At the HSE level, an O vacancy near the HfO₂-on-Si(001) interface after F addition to the defect (0.3 Å into the amorphous HfO2 from interface 1, the upper (001) face of Si against HfO2) (remark: one site in one model; shallow levels aren't counted) shows a q for all EF within the Si band gap of 1 e.

According to r2SCAN-D4//ωB97X-D3(BJ), the H-loss channel forming GaH₂⁻ in DEA to gaseous GaH₃ (remark: not checked against measurements) has a thermodynamic threshold (T = 0 K) of 2.21 eV.

According to r2SCAN+rVV10, the band of the twist of NH2 bonded to Hf and Si (mixed with the wag of NH2 bonded to Hf and Si; 2 modes per cell) at the reacting site before the step N-HfCl3* + NH3 → N-HfCl2(NH2)* + HCl (earlier: HfCl4 binds at N-H and loses Cl as HCl) on β-Si3N4(0001) with 6.0 NH2 and 6.0 NH per nm² (1.5 nm² cell) (remark: such values missed their lab check in r2SCAN+rVV10) has an intensity-weighted band centre (harmonic) of 973 cm^-1 and a harmonic frequency with H replaced by D of 743 cm^-1.

According to HSE06-D3(BJ)//r2SCAN+rVV10, the reaction O-H* + AlCl3 → O-AlCl2* + HCl (first ligand exchange) on amorphous SiO₂ with 4.1 OH/nm² (1.45 nm² surface cell) (remark: not checked against measurements; one patch of a glass that a learned potential made) has a precursor-state adsorption energy before reaction (negative = bound) of -1.93 eV, a reaction energy ΔE, separated reactants → separated products of -0.93 eV, a reaction energy ΔE, separated reactants → separated products, at the most favorable site found of -1.36 eV, an E(adsorbed products) − E(separated reactants), before desorption of -1.22 eV and an E_des of the gaseous product of 0.29 eV.

At the r2SCAN-D4//ωB97X-D3(BJ) level, the gas-phase dissociation nPrSH → CH3CH2CH2S + H (parent molecule: 1-propanethiol) (remark: not checked against measurements) shows an energy required to break the bond at T = 0 K of 3.55 eV.

At the r²SCAN level, a Zn atom (bonded to 4 O; 2.38 Å from the defect) at an O vacancy holding two H (charge +2; as one H on metal and a hydroxyl; the missing O was bonded to 1 In and 3 Zn; nearest metals Zn at 1.9 Å, Zn at 2.2 Å, In at 2.3 Å, Zn at 2.8 Å and Zn at 3.1 Å) in amorphous In-Zn-O with In:Zn = 1:5 (remark: such values missed their lab check; a learned potential made the glass) shows a ⁶⁷Zn quadrupole coupling C_Q (eQV_zz/h) of 20.0 MHz and an electric field gradient asymmetry parameter of 0.57.

According to scalar-relativistic MP2, an isolated pair of neutral Cr and Lu atoms (lowest electronic state found, relative to the separate atoms) (remark: not checked against measurements) has a V(r = 0.8 Å) of 347.8 eV, a V(r = 0.9 Å) of 197.0 eV, a V(r = 1 Å) of 114.0 eV, a V(r = 1.1 Å) of 66.57 eV, a V(r = 1.8 Å) of 2.176 eV and a V(r = 2.2 Å) of 0.578 eV.

At the r2SCAN+rVV10 level, Cr-substituted wurtzite AlN (16.7% cation-site substitution) (unstressed, disorder represented by a single Al₄₀Cr₈N₄₈ quasirandom cell) shows a Bader charge of Al (average) of 2.50 e, a Bader charge of Cr (average) of 1.56 e and a Bader charge of N (average) of -2.34 e.